DFT results

Within r²SCAN+rVV10, orthorhombic Cs2CoPt2Se4 (Fmmm, No. 69) is found to have a Co quadrupolar coupling constant C_Q (absolute value) of 113 MHz, a highest NQR transition frequency for Co of 24.1 MHz, a main component V_zz of the EFG tensor at Se of -11.8 ×10²¹ V/m² and an EFG asymmetry (Se) of 0.79.
orthorhombic MnMoTeO6 (P21212, No. 18) was studied in r²SCAN+U+rVV10, where its Mo quadrupolar coupling constant C_Q (absolute value) equals 4.74 MHz, its highest NQR transition frequency for Mo equals 1.32 MHz, its main component V_zz of the EFG tensor at Te equals -50.7 ×10²¹ V/m² and its EFG asymmetry (Te) equals 0.66.
Within DFT (r2SCAN), rhombohedral Pd2Cu2Sb (R-3m, No. 166) is found to have a Cu quadrupolar coupling constant C_Q (absolute value) of 16.6 MHz, a highest NQR transition frequency for Cu of 8.28 MHz, a main component V_zz of the EFG tensor at Sb of 7.31 ×10²¹ V/m², an EFG asymmetry (Sb) of 0.00, a Sb quadrupolar coupling constant C_Q (absolute value) of 96.0 MHz and a highest NQR transition frequency for Sb of 28.8 MHz.
tetragonal KScS4 (P4/nbm, No. 125) was studied in DFT (r2SCAN), where its Sc quadrupolar coupling constant C_Q (absolute value) equals 6.39 MHz, its highest NQR transition frequency for Sc equals 1.37 MHz, its main component V_zz of the EFG tensor at S equals 24.8 ×10²¹ V/m², its EFG asymmetry (S) equals 0.12, its S quadrupolar coupling constant C_Q (absolute value) equals 41.6 MHz and its highest NQR transition frequency for S equals 20.9 MHz.
Within DFT (r2SCAN), LaPd2Al (P63/mmc) is found to have a Pd quadrupolar coupling constant C_Q (absolute value) of 137 MHz, a highest NQR transition frequency for Pd of 41.0 MHz, a main component V_zz of the EFG tensor at Al of 3.39 ×10²¹ V/m², an EFG asymmetry (Al) of 0.00, an Al quadrupolar coupling constant C_Q (absolute value) of 12.0 MHz and a highest NQR transition frequency for Al of 3.61 MHz.
tetragonal Sr2UO2N2 (I4/mmm, No. 139) was studied in DFT (r2SCAN), where its N quadrupolar coupling constant C_Q (absolute value) equals 0.468 MHz and its highest NQR transition frequency for N equals 0.393 MHz.
Within r²SCAN+rVV10, monoclinic Y6BiAs2Se3 (C2/m, No. 12) is found to have an As quadrupolar coupling constant C_Q (absolute value) of 10.8 MHz and a highest NQR transition frequency for As of 5.59 MHz.
triclinic LaCuFeO4(O2) (P1, No. 1) was studied in r²SCAN+U, where its Cu quadrupolar coupling constant C_Q (absolute value) equals 61.4 MHz, its highest NQR transition frequency for Cu equals 33.2 MHz, its main component V_zz of the EFG tensor at Fe equals 5.16 ×10²¹ V/m² and its EFG asymmetry (Fe) equals 0.28.
Within DFT (r2SCAN), hexagonal TiVCP (P63mc, No. 186) is found to have a V quadrupolar coupling constant C_Q (absolute value) of 2.10 MHz, a highest NQR transition frequency for V of 0.450 MHz, a main component V_zz of the EFG tensor at C of 0.28 ×10²¹ V/m², an EFG asymmetry (C) of 0.00, a main component V_zz of the EFG tensor at P of -3.54 ×10²¹ V/m² and an EFG asymmetry (P) of 0.00.
Within r²SCAN+rVV10, tetragonal Rb4NaCuO2Se (P4/mmm, No. 123) is found to have a Na quadrupolar coupling constant C_Q (absolute value) of 11.5 MHz, a highest NQR transition frequency for Na of 5.77 MHz, a main component V_zz of the EFG tensor at Cu of -10.3 ×10²¹ V/m², an EFG asymmetry (Cu) of 0.00, a Cu quadrupolar coupling constant C_Q (absolute value) of 54.7 MHz and a highest NQR transition frequency for Cu of 27.3 MHz.
monoclinic MgPd2Ag2 (C2/m, No. 12) was studied in DFT (r2SCAN), where its Pd quadrupolar coupling constant C_Q (absolute value) equals 45.7 MHz, its highest NQR transition frequency for Pd equals 12.2 MHz, its main component V_zz of the EFG tensor at Ag equals -1.24 ×10²¹ V/m² and its EFG asymmetry (Ag) equals 0.32.
Within DFT (r2SCAN), tetragonal HfCuGe2 (P4/nmm, No. 129) is found to have a Cu quadrupolar coupling constant C_Q (absolute value) of 6.28 MHz and a highest NQR transition frequency for Cu of 3.14 MHz.